* Na1 Pt7 Zn4 (space group #139): r2SCAN ΔH_f -0.5 eV per atom
* HfW8Ga (space group P4mm): PBE ΔH_f 0.0 eV per atom
* Co1 Cu1 La1 O5 Sr1 (space group #25): HSE06 ΔH_f -2.1 eV per atom
* Pb2HgCrO6 (space group Cmc21): r2SCAN ΔH_f -1.4 eV per atom
* Sb3 Ti5 Zn1 (space group #193): PBE ΔH_f -0.5 eV per atom
* Na4 O5 Pu1 (space group #87): r2SCAN ΔH_f -2.3 eV per atom
* C1 Nb2 Te2 Tl1 (space group #164): PBEsol ΔH_f -0.5 eV per atom
* Au1 Br1 Hg1 S1 (space group #62): r2SCAN+rVV10 ΔH_f -0.2 eV per atom
* Cl1 I1 K1 (space group #139): r2SCAN ΔH_f -1.5 eV per atom
* Ac2 Cu2 O5 (space group #127): r2SCAN ΔH_f -2.4 eV per atom
* Cr1 K2 O3 (space group #63): r2SCAN ΔH_f -2.0 eV per atom
* Ga2 I8 Mn1 (space group #12): r2SCAN+U+rVV10 ΔH_f -0.6 eV per atom
* Co1 K1 P1 (space group #129): r2SCAN ΔH_f -0.5 eV per atom
* Co1 Li1 N1 (space group #62): r2SCAN+rVV10 ΔH_f -0.3 eV per atom
* Fe1 Li1 Pt2 (space group #123): r2SCAN ΔH_f -0.5 eV per atom
* rock-salt strontium telluride (space group #225): r2SCAN+rVV10 ΔH_f -2.0 eV per atom